With r2SCAN+rVV10, we obtain for KSc4Zr4Nb2C9F2 (space group R-3m) a cell volume per atom of 12.9 Å³/atom. Calculations on Zr₃Si₂ (space group P4/mbm) with DFT-LDA yield a cell volume per atom of 17.8 Å³/atom. Calculations on sodium orthovanadate (space group Pnma) with r²SCAN yield a cell volume per atom of 14.8 Å³/atom. Calculations on HfThCu₇Ba₁₆Te₇O₄₈ (space group Amm2) with r2SCAN+U yield a cell volume per atom of 14.0 Å³/atom. Calculations on Hf₂KSe₄ (space group Pnma) with r2SCAN+rVV10 yield a cell volume per atom of 24.2 Å³/atom. Calculations on InZr₅B₈Sb (space group P3m1) with r2SCAN+rVV10 yield a cell volume per atom of 12.9 Å³/atom. Calculations on Sn₇Ga₁₆NiO₄₀ (space group Pmm2) with GGA-PBEsol yield a cell volume per atom of 11.8 Å³/atom. Calculations on AuZr (space group P4/nmm) with r²SCAN yield a cell volume per atom of 19.9 Å³/atom.